Computed values

When interstitial H near the interface of amorphous Al2O3 on SnO(001) (5.3 Å into the SnO from interface 2, bonded to 1 O at charge +1, bonded to 2 Sn at charge -1) is calculated with TASK (remark: one site in one model; shallow levels aren't counted), the thermodynamically stable charge state for E_F at the SnO valence band maximum is 1 e and the lowest-energy charge state with the Fermi level at the SnO CBM is -1 e.

When a shorted metal-ferroelectric-metal structure of Pca2_1 Hf0.5Zr0.5O2(001) with N-terminated TiN(111) as top and bottom electrodes (8 cation planes thick, ordered alloy, rock-salt TiN strained to fit the film, abrupt single-domain model, polarization counted from cubic fluorite, with 1 O added for each outermost cation at its top interface, polarized away from the top interface, at the interface that the polarization points toward) is calculated with r²SCAN+rVV10 (remark: not checked against measurements; an electrode reconstructed; the film reconstructed here), the out-of-plane separation Δz between the film's outermost cations and the electrode's terminating plane is 2.21 Å, the first-layer buckling of the electrode is 0.16 Å, the QTAIM charge per unit area on the closer half of the electrode is -2.87 e/nm², the ⟨q_Bader⟩ of the film's outermost O atoms is -1.26 e and the max. height of film O above the film's terminating cation layer is 0.61 Å.

We ran HSE06 ΔSCF on r²SCAN+rVV10 geometries on an F atom (in F3Si; bonded to Si; one of 2 alike) of reacted SiF4 (split into F3Si (on Hf and O) and F (on Hf)) on bare monoclinic HfO2(001) (coverage 0.95 per nm²) (remark: not checked against measurements; the surface is metastable, as it has a lower form; other products may be lower) and found that its ΔBE(F 1s) vs. F bonded to Si in SiF4(g) is -1.39 eV.

We ran ωB97M-V//r²SCAN+rVV10 on ZnEt2 adsorbed on chlorinated α-Al2O3(0001), with 5.1 terminal Cl and 5.1 bridging OH per nm² (coverage 0.73 per nm², intact) (remark: not checked against measurements) and found that its binding energy to the surface (negative if bound) is -0.37 eV.

When Al-site Hf neighboring N-site O (Hf(Al)–O(N)) in w-AlN (charge 0, atom: Hf with 4 N at 2.03 to 2.93 Å and 1 O at 2.11 Å, part of the defect) is calculated with DFT-r2SCAN, the ground-state q_Bader(Hf) is 1.87 e.

We ran PBE0-D3(BJ) on r²SCAN+rVV10 geometries on one He atom in amorphous TiSi2O6 network (at one cell's lowest site, centred 2.98 Å from the nearest atom of the undisturbed glass, closest contact He to O 2.98 Å) (remark: not checked against measurements; a learned potential made the glass) and found that its incorporation energy relative to the isolated gas species (negative if bound) is -0.06 eV.

When an O atom (bonded to 1 Al at 1.77 Å, 1 Ga at 1.94 Å and 1 In at 2.19 Å; 2.3 Å from the defect's centre; 0.2 Å into the amorphous InGaZnO4 from the interface) at an O vacancy (charge 0; 0.2 Å into the amorphous InGaZnO4 from the interface) in a stack of a-Al2O3/a-InGaZnO4 stack is calculated with PBEsol ΔSCF on HSE06 geometries (remark: atoms' shifts narrowly missed their lab check; one small model of the interface), the ΔE_B(O 1s) relative to the same atom in the defect-free system is -0.12 eV, the O 1s core-level shift in the initial-state approximation, with respect to the same atom in the absence of the defect is 0.00 eV and the screening part of the defect-induced O 1s core-level shift (same atom, with vs. without the defect) is -0.12 eV.

We ran DFT-r2SCAN on an N dangling bond (backed by two Al and one Ga) with Se in place of the N near the interface of Si3N4 on the polar faces of Al0.25Ga0.75N (1.0 Å into the Al0.25Ga0.75N from interface 2, the N face, (000-1), of Al0.25Ga0.75N against Si3N4) (remark: one site in one model; a metastable level in HSE06; the carrier is trapped on other atoms nearby; its depth differs with its charge; the same calculation in HSE06 missed its lab check) and found that its E_t − E_v (+1/0), Al0.25Ga0.75N is 0.66 eV.

We ran r²SCAN+rVV10 on the band of the Mo-O stretch of O bonded to Mo and Si (mixed with the Si-O stretch of O bonded to Mo and Si; bend of OH bonded to Si; one mode per cell) at the reacting site after the step O-H* + MoCl5 → O-MoCl4* + HCl on α-cristobalite SiO2(101) surface with 4.9 single silanol groups per nm² (1.6 nm² cell) (remark: not checked against measurements; the product may have lower forms) and found that its integrated IR absorption intensity per cell, polarised along the surface normal is 350 km/mol.

We ran RPBE on r²SCAN geometries on vacancy-mediated Bi diffusion in ScAl [Pm-3m] (starting from Bi on Sc's site and a vacancy of Sc, whose lowest pair has Bi moved to Al's site, rich limits set by the pure elements or spontaneous vacancies, ignoring other compounds) (remark: the same calculation in r2SCAN missed its lab check; the whole cell distorts, so it may depend on the cell's size; may not be converged with the cell's size; an upper bound; diffusion in real samples may be far faster) and found that its Sc-rich activation energy for diffusion via equilibrium vacancies is 1.86 eV and its Al-rich activation energy for diffusion via equilibrium vacancies is 1.00 eV.

We ran HSE06 on r²SCAN geometries on an O atom (bonded to 1 In and 2 Ga; 1.81 Å from the defect) at interstitial H (charge -1; as a hydroxyl; nearest metals Ga at 2.5 Å, Ga at 2.5 Å, Ga at 2.7 Å, Ga at 2.9 Å and Zn at 2.9 Å) in a-In–Ga–Zn–O with cation ratio In:Ga:Zn = 1:4:1 (remark: such values missed their lab check; a learned potential made the glass; metals trap two of the electrons, and in HSE06 such forms are almost never as stable as charge +1; includes a lasting rearrangement of the glass) and found that its C_Q(¹⁷O) is 4.43 MHz.

We ran r²SCAN on r²SCAN+rVV10 geometries on the adsorbed product of the step AlHMe2 → AlMe2* + H* on bare (111)-oriented aluminum surface (coverage 0.91 per nm²) (remark: the product may have lower forms) and found that its work function with the adsorbate present is 4.12 eV.

We ran rev-vdW-DF2 on the reaction Ti(N(CH3)2)2Cl2* → Ti(N(CH3)2)Cl2* + N(CH3)2* on Si-terminated C54-TiSi2(111) precovered with 8.8 Si per nm² (1.36 nm² cell) (remark: this method missed its lab check on clean surfaces' barriers; DFT didn't follow the whole path) and found that its transition-state energy relative to the adsorbed reactant is 0.27 eV and its energy of the activated complex relative to the reactant in the gas phase is -0.59 eV.

We ran DFT-HSE06 on C on O's site with added H near the interface of amorphous SiO2 on amorphous InGaZnO4 (2.2 Å into the amorphous InGaZnO4 from interface 2) (remark: one site in one model) and found that its total spin magnetic moment (q = +1) is 0.00 Bohr magnetons.

When the reaction Sc* + 3 F* + 2 HBr(g) → Sc vacancy + ScFBr2(g) + 2 HF(g) at a top Sc atom (originally bonded to 6 F) on ScF3 (100) facet at its site of sixfold coordination (1.62 nm² cell) is calculated with RPBE//r²SCAN+rVV10 (remark: r2SCAN+rVV10 missed its lab check on which materials etch; includes a rearrangement of the surface; the vacancy's form may be peculiar to r2SCAN+rVV10), the net reaction energy per atom removed is 4.46 eV.

We ran r²SCAN molecular dynamics on the recoil ejection of Mg from the surface of clean MgO(100) after replacing O with 2 Cl at 5.7 nm⁻² (kick along the outward normal to the Mg atom, which has 6 Mg-Cl bonds to the surface and lies 1.42 Å below the highest atom, 1.41 nm² cell at 0 K, one trajectory after a recoil of 11.52 eV) and found that its potential energy change at 5.68 fs is 0.46 eV, its potential energy change at 11.53 fs is 1.23 eV, its potential energy change at 16.58 fs is 1.64 eV, its potential energy change at 22.86 fs is 2.52 eV, its potential energy change at 29.65 fs is 4.13 eV and its potential energy change at 36.03 fs is 5.55 eV.

When Ni on Y's site in rhombohedral YOF [R-3m] is calculated with r²SCAN with HSE06 band edges (remark: less sure for a partly filled d or f shell; an unsure finite-size correction; the carriers may be the host's own; a charge may not be stable; the host's gap may be too narrow; this method missed its lab check), the triple acceptor level (-2/-3) above E_v is 6.22 eV and the triple acceptor level (-2/-3) below E_c is 0.42 eV.

When the ZrSSe-on-ZrS2 bilayer, with the ZrSSe layer ordered Se-Zr-S upward, going from AbC AbC to AbC BcA stacking by sliding (sites lettered from the bottom, anions in capitals, strained to a common lattice) is calculated with optB86b-vdW (remark: not checked against measurements), the lattice const. is 3.680 Å, the change in the vacuum-to-vacuum electric potential difference, top minus bottom is 39.6 mV and the 2D ferroelectric polarization (half the magnitude of the out-of-plane dipole change per area on switching) is 0.175 pC/m.

When In on Ga's site next to interstitial H in wurtzite GaN [P63mc] (in its lowest form at each charge) is calculated with DD-r²SCAN (remark: not checked against measurements), the transition level (+1/-1) above E_v is 3.04 eV, the dε(+1/-1)/dP, referenced to the VBM is 2 meV/GPa and the ∂(E_CBM − ε(+1/-1))/∂P is 36 meV/GPa.

When the second saddle point along the path for aqueous-phase Si–N cleavage by H2PO4⁻ in a Si(NH2)F2–N(SiH3)2 cluster representing silicon nitride (3 further explicit waters, etchant at 1 mol/L, associative path; at this point: 2 H transfers) is calculated with B3LYP-D4/C-PCM, the r(Si–N_leaving) is 1.743 Å and the imaginary frequency magnitude is 963 1/cm.

We ran transition-state theory on r²SCAN+rVV10 on the reaction Si-H + CH3OH → Si-OCH3 + H2 of one molecule with one Si-H bond in a-SiC:H with 42 at.% H (modeled as Si40C44H60) (at one 1.48 Å bond picked as typical, with the attacked Si bonded to 1 H and 3 C, and the leaving H to 1 Si) (remark: not checked against measurements; the glass is a bond-switching model; may be several orders of magnitude too high; no tunnelling or back reaction) and found that its lg k at 25 °C (rate constant k in s⁻¹, reactant molecule already beside the bond) is -27.6 and its log10(r/s⁻¹) for the per-bond rate r at 25 °C and an equilibrium gas pressure of 1 bar is -36.9.

When SiHCl2 adsorbed on Br-precovered (7.9 nm⁻²) Si-terminated TaSi2(10-12) (1.53 nm² cell) is calculated with rev-vdW-DF2 (remark: this method missed its lab check on clean surfaces; the surface itself rearranges; the layer rearranges into a higher form than its reference, and a lower one may exist; an adsorbed state may be short-lived; the layer has a lower arrangement that the search missed; may include a further rebuilding of the surface), the coverage-induced change in adsorption energy from the clean surface (positive if weaker) is 1.31 eV.

When the splitting of surface-bound HCHO into surface-bound HCO and H on the ruthenium (0001) surface already carrying 1.9 ethylcyclopentadienyl ligands per square nanometer (1.59 nm² cell) is calculated with harmonic transition-state theory on rev-vdW-DF2 (remark: this method missed its lab check on clean surfaces' barriers; any barrier to entering the layer is left out), the log10 of the probability of reaction per impinging gas molecule at 300 °C, provided the layer does not block it is 0.0.

We ran RPBE on r²SCAN geometries on Cd on Si's site in WSi2 [I4/mmm] (remark: not checked against measurements; may not be converged with the cell's size) and found that its Cd impurity formation energy, referenced to bulk Cd and bulk Si is 2.67 eV.